Computed values

aqueous cleavage of the B-O bond of [B(OH)F2-OSiH3]⁻ (a cluster model of borosilicate glass) by acid hydrolysis with H3O⁺, 3 further explicit waters, etchant at 1 mol/L, dissociative path
functional: PBE0-D3(BJ)/SMD//B3LYP-D4
remark: this method missed its lab check; the change with temperature is unreliable; rough, as its top isn't a saddle
log₁₀(k_TST/s⁻¹) per bond (80 °C, [etchant] = 1 M): 3.6
log₁₀(k_TST/s⁻¹) per bond (160 °C, [etchant] = 1 M): 3.7

Si-O bond breaking by HF(aq) in SiO2 modeled as a SiF3-OSi(OH)2F cluster, 3 further explicit waters, etchant at 1 mol/L, associative path
functional: ωB97M-V/C-PCM//B3LYP-D4
remark: this method missed its lab check; the change with temperature is unreliable
log₁₀(k_TST/s⁻¹) per bond (80 °C, [etchant] = 1 M): 6.6

aqueous cleavage of the Si-O bond of Si(CH3)(OH)2-OSiH3 (a cluster model of a low-k organosilicate) by HF with acetic acid, 3 further explicit waters, etchant at 1 mol/L, its parts already together, associative path
functional: ωB97M-V/C-PCM//B3LYP-D4
remark: this method missed its lab check; the change with temperature is unreliable
per-bond log10 TST rate (rate in s⁻¹) for 1 M preassociated etchant at T = 80 °C: 1.2

breaking of the Ge-F bond on acid hydrolysis of the [GeF4-F]⁻ anion by H3O⁺ in water, 3 further explicit waters, etchant at 1 mol/L, associative path
functional: LC-ωPBE-D3(BJ)/SMD//B3LYP-D4
remark: this method missed its lab check; the change with temperature is unreliable
log₁₀(k_TST/s⁻¹) per bond (80 °C, [etchant] = 1 M): 1.9
log₁₀(k_TST/s⁻¹) per bond (160 °C, [etchant] = 1 M): 2.0

aqueous cleavage of the In-O bond of In(OH)2(H2O)-OSi(OH)3 (a cluster model of a silicate of In) by acid hydrolysis with H3O⁺, 3 further explicit waters, etchant at 1 mol/L, hydrolysis
functional: PBE0-D3(BJ)/SMD//B3LYP-D4
remark: this method missed its lab check; the change with temperature is unreliable; the metal has fewer neighbors than in many solids, so may react far more easily than its film; the metal may hold too few waters; ωB97M-V's barriers on metals are below measured ones; forms with a further bridge, which can be much lower, were left out
log₁₀(k_TST/s⁻¹) per bond (80 °C, [etchant] = 1 M): 7.3
log₁₀(k_TST/s⁻¹) per bond (160 °C, [etchant] = 1 M): 8.2

aqueous oxidation of the Si-Si bond of SiF-Si under the dimer of a nine-atom cage cut from Si(100) and capped with H (a cluster model of silicon) by HO2⁻, 3 further explicit waters, etchant at 1 mol/L, multistep oxidation
functional: LC-ωPBE-D3(BJ)/SMD//B3LYP-D4
remark: this method missed its lab check; the change with temperature is unreliable
log₁₀(k_TST/s⁻¹) per bond (80 °C, [etchant] = 1 M): 7.2

reaction in which HF2⁻, accompanied by NH4⁺, splits the Si–N bond of the silicon nitride model fragment Si(NH2)2(OH)-NHSiH3 in an aqueous medium, 3 further explicit waters, etchant at 1 mol/L, its parts already together, associative path
functional: r2SCAN-D4/SMD//B3LYP-D4
remark: this method missed its lab check; the change with temperature is unreliable; probably overstates the barrier, as another protonated group would leave first; ωB97M-V's Si-N barriers are far below those from measured etch rates
per-bond log10 TST rate (rate in s⁻¹) for 1 M preassociated etchant at T = 80 °C: 6.7

wet-etch reaction in which HF in water breaks the Si-Si bond of silicon modeled as a Si(SiH3)2(OH)-SiH3 cluster, 3 further explicit waters, etchant at 1 mol/L, associative path
functional: ωB97M-V/C-PCM//B3LYP-D4
remark: this method missed its lab check; the change with temperature is unreliable
log₁₀(k_TST/s⁻¹) per bond (80 °C, [etchant] = 1 M): -4.1

Si–O bond cleavage in Si(OH)3-OGe(OH)3 (a cluster model of SiGe oxide) by H3PO4 in aqueous solution, 3 further explicit waters, etchant at 1 mol/L, associative path
functional: r2SCAN-D4/SMD//B3LYP-D4
remark: this method missed its lab check; the change with temperature is unreliable
log₁₀(k_TST/s⁻¹) per bond (80 °C, [etchant] = 1 M): 3.0
log₁₀(k_TST/s⁻¹) per bond (160 °C, [etchant] = 1 M): 2.5

aqueous cleavage of the Si-O bond of Si(OSi(OH)3)(OH)2-OSi(OH)3 (a cluster model of SiO2) by F⁻, 3 further explicit waters, etchant at 1 mol/L, associative path
functional: PBE0-D3(BJ)/SMD//B3LYP-D4
remark: this method missed its lab check; the change with temperature is unreliable
log₁₀(k_TST/s⁻¹) per bond (80 °C, [etchant] = 1 M): 3.4

the aqueous oxidation of the Si-Si bond of Si(GeH3)(SiH3)(OH)-SiH3 (a cluster model of SiGe) by HO2⁻, 3 further explicit waters, etchant at 1 mol/L, multistep oxidation
functional: PBE0-D3(BJ)/SMD//B3LYP-D4
remark: this method missed its lab check; the change with temperature is unreliable
log₁₀(k_TST/s⁻¹) per bond (80 °C, [etchant] = 1 M): 6.3

splitting of the Si–O linkage of Si(NH2)3-OSiH3 (a molecular model of silicon oxynitride) by the HF2⁻ anion in aqueous media, 3 further explicit waters, etchant at 1 mol/L, associative path
functional: r2SCAN-D4/SMD//B3LYP-D4
remark: this method missed its lab check; the change with temperature is unreliable; probably overstates the barrier, as another protonated group would leave first
log₁₀(k_TST/s⁻¹) per bond (80 °C, [etchant] = 1 M): 0.6

the aqueous cleavage of the Ga-P bond of GaCl2(H2O)-PH2 (a cluster model of GaP) by HF, 3 further explicit waters, etchant at 1 mol/L, a path on which the metal first binds the new group
functional: ωB97M-V/C-PCM//B3LYP-D4
remark: this method missed its lab check; the change with temperature is unreliable; the metal has fewer neighbors than in many solids, so may react far more easily than its film; the metal may hold too few waters; ωB97M-V's barriers on metals are below measured ones
log₁₀(k_TST/s⁻¹) per bond (80 °C, [etchant] = 1 M): 5.5

the aqueous cleavage of the Si-F bond of Si(OSiH3)(OH)2-F (a cluster model of fluorinated SiO2) by water, 3 further explicit waters, in pure water, associative path
functional: PBE0-D3(BJ)/SMD//B3LYP-D4
remark: this method missed its lab check; the change with temperature is unreliable
log10 of the per-bond transition state theory rate in s⁻¹ at 80 °C in pure H2O: 1.0
log10 of the per-bond transition state theory rate in s⁻¹ at 160 °C in pure H2O: 1.5

aqueous Si-O scission with HF2⁻ as the etching species (Si(OH)3-OSi(OH)3 cluster for SiO2), 3 further explicit waters, etchant at 1 mol/L, associative path
functional: r2SCAN-D4/SMD//B3LYP-D4
remark: this method missed its lab check; the change with temperature is unreliable
log₁₀(k_TST/s⁻¹) per bond (80 °C, [etchant] = 1 M): 6.0

aqueous cleavage of the Si-Sb bond of SiH2(OH)-SbH2 (a cluster model of antimony-doped silicon) by OH⁻, 3 further explicit waters, etchant at 1 mol/L, associative path
functional: PBE0-D3(BJ)/SMD//B3LYP-D4
remark: this method missed its lab check; the change with temperature is unreliable
log₁₀(k_TST/s⁻¹) per bond (80 °C, [etchant] = 1 M): 4.1

aqueous Si-Ge scission with OH⁻ as the etching species (SiH2F-GeH3 cluster for SiGe), 3 further explicit waters, etchant at 1 mol/L, associative path
functional: PBE0-D3(BJ)/SMD//B3LYP-D4
remark: this method missed its lab check; the change with temperature is unreliable; rough, as its top isn't a saddle; ωB97M-V's barriers for Ge and SiGe are far above those from measured etch rates
log₁₀(k_TST/s⁻¹) per bond (80 °C, [etchant] = 1 M): 6.5

attack of HF(aq) that breaks the Si–N bond of Si(OH)3-NHSiH3 (a cluster representing silicon nitride), 3 further explicit waters, etchant at 1 mol/L, associative path
functional: ωB97M-V/C-PCM//B3LYP-D4
remark: this method missed its lab check; the change with temperature is unreliable; ωB97M-V's Si-N barriers are far below those from measured etch rates
log₁₀(k_TST/s⁻¹) per bond (80 °C, [etchant] = 1 M): 4.1

the aqueous cleavage of the Sn-O bond of Sn(OH)3-OSn(OH)3 (a cluster model of SnO2) by HBr, 3 further explicit waters, etchant at 1 mol/L, its parts already together, a path on which the metal first binds the new group
functional: r2SCAN-D4/SMD//B3LYP-D4
remark: this method missed its lab check; the change with temperature is unreliable; the metal has fewer neighbors than in many solids, so may react far more easily than its film; the metal may hold too few waters; ωB97M-V's barriers on metals are below measured ones; forms with a further bridge, which can be much lower, were left out
per-bond log10 TST rate (rate in s⁻¹) for 1 M preassociated etchant at T = 80 °C: 5.6

aqueous Si-O scission with H2F3⁻ as the etching species (Si(OSiH3)2(OH)-OSiH3 cluster for SiO2), 3 further explicit waters, etchant at 1 mol/L, associative path
functional: r2SCAN-D4/SMD//B3LYP-D4
remark: this method missed its lab check; the change with temperature is unreliable
log₁₀(k_TST/s⁻¹) per bond (80 °C, [etchant] = 1 M): 5.2

aqueous cleavage of the Ge-S bond of Ge(OH)3-SGeH3 (a cluster model of sulfur-passivated germanium) by HF with H3O⁺, 3 further explicit waters, etchant at 1 mol/L, its parts already together, associative path
functional: LC-ωPBE-D3(BJ)/SMD//B3LYP-D4
remark: this method missed its lab check; the change with temperature is unreliable
per-bond log10 TST rate (rate in s⁻¹) for 1 M preassociated etchant at T = 80 °C: 0.6

the aqueous cleavage of the Si-N bond of Si(NH2)2F-NH2 (a cluster model of silicon nitride) by OH⁻, 3 further explicit waters, etchant at 1 mol/L, associative path
functional: r2SCAN-D4/SMD//B3LYP-D4
remark: this method missed its lab check; the change with temperature is unreliable; ωB97M-V's Si-N barriers are far below those from measured etch rates
log₁₀(k_TST/s⁻¹) per bond (80 °C, [etchant] = 1 M): 2.6

Si–O bond cleavage in SiF3-OGe(OH)3 (a cluster model of SiGe oxide) by H3PO4 in aqueous solution, 3 further explicit waters, etchant at 1 mol/L, associative path
functional: r2SCAN-D4/SMD//B3LYP-D4
remark: this method missed its lab check; the change with temperature is unreliable
log₁₀(k_TST/s⁻¹) per bond (80 °C, [etchant] = 1 M): 6.8
log₁₀(k_TST/s⁻¹) per bond (160 °C, [etchant] = 1 M): 5.6

aqueous cleavage of the Si-H bond of Si(OSiH3)(SiH3)(OH)-H (a cluster model of silicon with oxygen) by F⁻, 3 further explicit waters, etchant at 1 mol/L, associative path
functional: ωB97M-V/C-PCM//B3LYP-D4
remark: this method missed its lab check; the change with temperature is unreliable
log₁₀(k_TST/s⁻¹) per bond (80 °C, [etchant] = 1 M): 2.4